DFT results

Compound & Symmetry & Theory & Least pitch of two waveguides at 1550 nm [nm] \\
\hline
half-Heusler TaIrSn & - & MPB, on r²SCAN+rVV10 with the gap of HSE06 & 822 \\
trigonal Mo$_5$Si$_2$N$_4$Te$_6$S$_2$ & P3 & MPB, on r²SCAN with the gap of HSE06 & 932 \\
trigonal SiSe$_2$ & P$\bar{3}$m1 & MPB, on r²SCAN with the gap of HSE06 & 1161 \\
Cd2GeTe2Se & R3m & MPB, on r²SCAN+rVV10 with the gap of HSE06 & 980 \\